First-principles data

According to HSE06, hexagonal WSi2 in P6222 (-2.4% biaxial strain in the (0001) plane) has a calculated lowest direct bandgap of 1.151 eV.
At the LDA level, Zn2PbSb in Pm (remark: doubtful: it includes the strain energy of another functional's geometry) shows a ΔEf of 0.17 eV per atom.
At the PBE level, WFe2B3 in C2/m, No. 12 shows a net magnetization of 0.50 μ_B/atom.
At the rigid-ion Morse (force field) level, ordered Mg2Sn0.5Si0.5O4 in F-43m, No. 216 (remark: without LO-TO splitting) shows a highest Γ-point phonon frequency of 894 1/cm.
According to PET-OMat-S (machine-learned potential), ScBi2FeO6 in R3, No. 146 has a modulus of rigidity (Hill average) of 48.44 GPa, an E_VRH of 125.7 GPa, a C11 of 205.9 GPa, a C12 of 105.1 GPa, a C13 of 50.61 GPa and a C33 of 141.1 GPa.
According to PBE, SiC in P3m1, No. 156 has a hole effective mass mh* harmonically averaged over directions of 0.578 m_0. Experiment gives SiC (phase not stated) a hole mass of 1 m_e.
At the r2SCAN level, Co3Ni2Si10 in I4/mmm, No. 139 (-2.4% equibiaxial strain in (110), other strain components zero) shows a calculated bandgap energy of 0.00 eV.
At the HSE06 level, a nanosheet of ZnBi2Te4 shows a CBM depth below vacuum of 4.32 eV.